Simulation summary

wurtzite AlN(11-20) slab in No. 186, 9.4 Å film | PBE | electron affinity χ: 2.87 eV [expt.: AlN (wurtzite, P63mc): electron affinity = 1.9 eV (298 K)]
Cd2NF(11-20) slab in No. 166, 5.2 Å film | PBEsol | nearest-neighbor distance averaged over all atoms: 2.236 Å | film thickness (nucleus to nucleus): 3.341 Å | smallest interatomic separation: 2.148 Å
B6N3SbP2 in No. 157 | PET-OMAD-S (machine-learned potential) | volume per atom: 9.6 Å³/atom
Ga4TeSe2S in P2/m | HSE06@PBE | calculated electronic band gap: 1.43 eV